Within GGA-PBEsol, tetragonal P42/nmc ZrO₂ with Gd substituting 6.25% of the cation sites and F substituting 3.12% of the anion sites (cell and ions relaxed to zero stress, single Zr₃₀Gd₂O₆₂F₂ SQS cell) (remark: the same calculation in r2SCAN+rVV10 missed its lab check) is found to have a tr(ε^S)/3 (static, relative) of 47.6, a lowest eigenvalue of the clamped static dielectric tensor of 20.9, a second-largest principal static permittivity at constant strain of 59.4 and a maximum principal value of the clamped static dielectric tensor (constant strain) of 62.6.